With r²SCAN, we obtain for a Ga atom (bonded to 4 O; 2.64 Å from the defect) at interstitial H (charge +1; as a hydroxyl; nearest metals Ga at 2.5 Å, Ga at 2.6 Å, In at 2.6 Å, Ga at 2.9 Å and Zn at 3.1 Å) in amorphous InGaZnO4 (remark: not checked against measurements; a learned potential made the glass; without the cell's charged background, about 0.2 eV higher per unit of positive charge; with the core hole its sign may differ) a ΔEB(Ga 1s, initial state) with respect to the pristine-film Ga average of -0.19 eV and an initial-state chemical shift of the Ga 1s XPS binding energy from the same atom's defect-free value of 0.12 eV.
Calculations on a Ga atom (bonded to 5 O; 2.60 Å from the defect) at interstitial H (charge +1; as a hydroxyl; nearest metals Ga at 2.5 Å, Ga at 2.6 Å, In at 2.9 Å, In at 3.3 Å and Zn at 3.5 Å) in amorphous mixed oxide of indium, gallium and zinc in the atomic proportions 1:3:2 with r²SCAN (remark: not checked against measurements; a learned potential made the glass; without the cell's charged background, about 0.2 eV higher per unit of positive charge; with the core hole its sign may differ) yield a ΔEB(Ga 1s, initial state) with respect to the pristine-film Ga average of 0.16 eV and an initial-state chemical shift of the Ga 1s XPS binding energy from the same atom's defect-free value of 0.36 eV.
Calculations on a Ga atom (bonded to 5 O; 3.86 Å from the defect) at interstitial H (charge +1; as a hydroxyl; nearest metals Ga at 2.4 Å, Zn at 2.5 Å, Zn at 2.6 Å, Ga at 2.8 Å and Zn at 3.1 Å) in amorphous Ga-Zn oxide (Ga:Zn = 1:2) with r²SCAN (remark: not checked against measurements; a learned potential made the glass; without the cell's charged background, about 0.2 eV higher per unit of positive charge; with the core hole its sign may differ) yield a ΔEB(Ga 1s, initial state) with respect to the pristine-film Ga average of 0.47 eV and an initial-state chemical shift of the Ga 1s XPS binding energy from the same atom's defect-free value of 0.02 eV.
Calculations on a Ga atom (bonded to 4 O; 3.49 Å from the defect) at interstitial H (charge -1; as H on metal; nearest metals Ga at 1.7 Å, In at 2.0 Å, Ga at 3.1 Å, Ga at 3.2 Å and Ga at 3.2 Å) in amorphous ternary oxide containing indium and gallium in a mole ratio of 1 to 5 with r²SCAN (remark: not checked against measurements; a learned potential made the glass; usually not the lowest form at this charge; includes a lasting rearrangement of the glass; without the cell's charged background, about 0.2 eV higher per unit of positive charge; with the core hole its sign may differ) yield a ΔEB(Ga 1s, initial state) with respect to the pristine-film Ga average of 0.39 eV and an initial-state chemical shift of the Ga 1s XPS binding energy from the same atom's defect-free value of 0.03 eV.
With r²SCAN, we obtain for a Ga atom (bonded to 4 O; 2.76 Å from the defect) at an O vacancy holding two H (charge 0; as two H on metals; the missing O was bonded to 1 In, 1 Ga and 1 Zn; nearest metals Zn at 1.5 Å, Ga at 2.0 Å, In at 2.2 Å, Ga at 2.8 Å and Zn at 3.7 Å) in amorphous mixed oxide of indium, gallium and zinc in the atomic proportions 2:1:1 (remark: not checked against measurements; a learned potential made the glass; with the core hole its sign may differ) a ΔEB(Ga 1s, initial state) with respect to the pristine-film Ga average of 0.34 eV and an initial-state chemical shift of the Ga 1s XPS binding energy from the same atom's defect-free value of -0.08 eV.
Calculations on a Ga atom (bonded to 5 O; to 6 O without the defect; 3.67 Å from the defect) at an O vacancy holding two H (charge 0; as two H on metals; the missing O was bonded to 3 In and 1 Zn; nearest metals In at 1.9 Å, In at 2.5 Å, In at 2.5 Å, Zn at 2.6 Å and In at 3.6 Å) in amorphous mixed oxide of indium, gallium and zinc in the atomic proportions 5:1:3 with r²SCAN (remark: not checked against measurements; a learned potential made the glass; with the core hole its sign may differ) yield a ΔEB(Ga 1s, initial state) with respect to the pristine-film Ga average of -0.28 eV and an initial-state chemical shift of the Ga 1s XPS binding energy from the same atom's defect-free value of -0.12 eV.
With r²SCAN, we obtain for a Ga atom (neighbours O at 1.81, 1.87 and 1.89 Å; H at 1.53 Å; nearest metal Ga at 3.04 Å; 1.53 Å from the defect) at interstitial H (charge -1; as H on metal; nearest metals Ga at 1.5 Å, In at 2.3 Å, Zn at 2.5 Å, Zn at 2.5 Å and Zn at 3.1 Å) in amorphous mixed oxide of indium, gallium and zinc in the atomic proportions 1:1:4 (remark: not checked against measurements; a learned potential made the glass; usually not the lowest form at this charge; includes a lasting rearrangement of the glass; without the cell's charged background, about 0.2 eV higher per unit of positive charge; with the core hole its sign may differ) a ΔEB(Ga 1s, initial state) with respect to the pristine-film Ga average of -0.20 eV and an initial-state chemical shift of the Ga 1s XPS binding energy from the same atom's defect-free value of -0.14 eV.
With r²SCAN, we obtain for a Ga atom (bonded to 5 O; to 6 O without the defect; 3.57 Å from the defect) at interstitial H (charge -1; as H on metal; nearest metals Ga at 1.6 Å, Ga at 1.9 Å, Ga at 2.8 Å, Ga at 2.9 Å and Ga at 2.9 Å) in am-Ga2O3 (remark: not checked against measurements; a learned potential made the glass; usually not the lowest form at this charge; without the cell's charged background, about 0.2 eV higher per unit of positive charge; with the core hole its sign may differ) a ΔEB(Ga 1s, initial state) with respect to the pristine-film Ga average of -0.51 eV and an initial-state chemical shift of the Ga 1s XPS binding energy from the same atom's defect-free value of -0.02 eV.
Calculations on a Ga atom (bonded to 4 O; 2.77 Å from the defect) at an O vacancy holding one H (charge +1; as H on metal; the missing O was bonded to 2 Ga and 1 Zn; nearest metals Ga at 1.8 Å, Zn at 2.2 Å, Ga at 2.8 Å, Ga at 3.1 Å and Ga at 3.3 Å) in amorphous ternary oxide containing gallium and zinc in a mole ratio of 2 to 1 with r²SCAN (remark: not checked against measurements; a learned potential made the glass; without the cell's charged background, about 0.2 eV higher per unit of positive charge; with the core hole its sign may differ) yield a ΔEB(Ga 1s, initial state) with respect to the pristine-film Ga average of 0.88 eV and an initial-state chemical shift of the Ga 1s XPS binding energy from the same atom's defect-free value of 0.67 eV.
Calculations on a Ga atom (bonded to 5 O; to 6 O without the defect; 2.34 Å from the defect) at an O vacancy holding one H (charge -1; as H on metal; the missing O was bonded to 2 In and 2 Ga; nearest metals In at 2.0 Å, In at 2.3 Å, Ga at 2.3 Å, Ga at 2.3 Å and In at 2.9 Å) in amorphous mixed oxide of indium, gallium and zinc in the atomic proportions 3:2:1 with r²SCAN (remark: not checked against measurements; a learned potential made the glass; it may ionize in a larger cell; metals trap two of the electrons, and in HSE06 such forms are almost never as stable as charge +1; without the cell's charged background, about 0.2 eV higher per unit of positive charge; with the core hole its sign may differ) yield a ΔEB(Ga 1s, initial state) with respect to the pristine-film Ga average of -0.25 eV and an initial-state chemical shift of the Ga 1s XPS binding energy from the same atom's defect-free value of 0.23 eV.
With r²SCAN, we obtain for a Ga atom (bonded to 4 O; 3.79 Å from the defect) at interstitial H (charge +1; as a hydroxyl; nearest metals In at 2.6 Å, In at 2.6 Å, In at 2.7 Å, In at 2.8 Å and Zn at 3.5 Å) in amorphous mixed oxide of indium, gallium and zinc in the atomic proportions 5:1:6 (remark: not checked against measurements; a learned potential made the glass; includes a lasting rearrangement of the glass; without the cell's charged background, about 0.2 eV higher per unit of positive charge; with the core hole its sign may differ) a ΔEB(Ga 1s, initial state) with respect to the pristine-film Ga average of -0.01 eV and an initial-state chemical shift of the Ga 1s XPS binding energy from the same atom's defect-free value of -0.01 eV.
Calculations on a Ga atom (bonded to 4 O; 3.36 Å from the defect) at interstitial H (charge -1; as H on metal; nearest metals Zn at 1.7 Å, Zn at 1.8 Å, Zn at 2.6 Å, Zn at 3.3 Å and Zn at 3.3 Å) in amorphous ternary oxide containing gallium and zinc in a mole ratio of 1 to 5 with r²SCAN (remark: not checked against measurements; a learned potential made the glass; usually not the lowest form at this charge; without the cell's charged background, about 0.2 eV higher per unit of positive charge; with the core hole its sign may differ) yield a ΔEB(Ga 1s, initial state) with respect to the pristine-film Ga average of 0.00 eV and an initial-state chemical shift of the Ga 1s XPS binding energy from the same atom's defect-free value of 0.02 eV.